Computed values

With hybrid DFT (HSE06), we obtain for a neutral Zn-on-Cu antisite (site 3 of 3) in orthorhombic Pt2Cu5Zn (No. 55) (pure-element reservoirs, 32-atom supercell) (remark: doubtful: it includes the strain energy of another functional's geometry) an energy of formation of -0.60 eV.